DFT results

At the PBE+D3(BJ) level, SnNbSe$_2$Te$_2$ in P3m1 shows a formation energy of -0.32 eV/atom.